First-principles data

Compound & Space group & System & Theory & Remark & Distance from the As atom to its nearest neighbour, C (charge +2) [Å] \\
\hline
C & Fd-3m & interstitial As & r2SCAN & this charge state isn't settled & 1.75 \\